Crystal & Symmetry & expt. & Theory & Remark & Formation energy [eV per atom] \\
\hline
ScPtCuZn & F-43m & - & HSE06 & - & -0.7 \\
HfMg$_{5}$ & No. 65 & - & vdW-DF3-opt2 & - & 0.1 \\
La2Zn2Sn & Immm & - & HSE06 & - & -0.5 \\
CoPSe & No. 31 & - & HSE06 & - & -0.5 \\
RuNiCu & No. 99 & - & SevenNet-0 (machine-learned potential) & - & 0.2 \\
Pb$_{3}$SnTe$_{4}$ & No. 123 & - & PBEsol & - & -0.4 \\
ferroelectric NaNO$_{2}$ & - & formation enthalpy = -358.7 kJ/mol, or -0.9294 eV/atom (298 K) & MACE-MPA-0 (machine-learned potential) & - & -1.0 \\
ordered Ga$_{0.75}$Al$_{0.25}$As$_{0.25}$P$_{0.75}$ & No. 25 & - & r²SCAN & - & -0.6 \\
Al$_{5}$Ge$_{3}$ & No. 1 & - & MS-PBEl & doubtful: it includes the strain energy of another functional's geometry & 0.1 \\
ordered LaCo$_{2}$Sb$_{1.5}$As$_{0.5}$ & No. 38 & - & SevenNet-0 (machine-learned potential) & - & -0.6 \\
ordered CdSe$_{0.5}$S$_{0.5}$ & No. 12 & - & PBEsol & - & -0.5 \\
Ca$_{2}$ZnY & No. 99 & - & PET-OMAD-S (machine-learned potential) & - & -0.1 \\